First-principles data

rhombohedral CaCu3Si3GeO12 (space group R-3, no. 148) by DFT-LDA (remark: doubtful: it includes the strain energy of another functional's geometry) → energy of mixing from CaCu3Ge4O12 and CaCu3Si4O12 in the Im-3 structure 7.394 meV/atom